First-principles data

[DFT-HSE06] boron carbide (B4C) (Cm), interstitial Ag atom (remark: the guest may have taken a host atom's site): Ag–C nearest-neighbour bond length for charge -2 = 2.02 Å, Ag–C nearest-neighbour bond length for charge -3 = 2.02 Å